RPBE//rev-vdW-DF2 run on reaction Ir(EtCp)(CO)2(g) → Ir(s) + cyclo[C(CHCH3)CHCHCHCH](g) + 2 CO(g) + 1/2 H2(g) (remark: this method missed its lab check, putting depositions too far uphill) finished: ΔEel for the reaction = 2.29 eV, Gibbs free energy change at 200 °C for gaseous reactants and products each at 1 bar = 0.26 eV, Gibbs free energy change at 300 °C for gaseous reactants and products each at 1 bar = -0.11 eV, Gibbs free energy change at 400 °C for gaseous reactants and products each at 1 bar = -0.47 eV